DFT results

* bare GaAs(110), surface As atom (bonded to 3 Ga, and to F of the adsorbate; 0.4 Å below the adsorbate-free surface's top heavy atom) beside reacted F2 (split into F (on As) and F (on Ga)), coverage 0.74 per nm²: r²SCAN ΔSCF on r²SCAN+rVV10 geometries (remark: its lab check passed, but had no case like this; other products may be lower) As 3d5/2 binding energy shift relative to the substrate peak 1.36 eV, As 3d5/2 initial-state shift vs. the substrate line 1.08 eV, final-state term of ΔEB(As 3d5/2) relative to the substrate peak 0.28 eV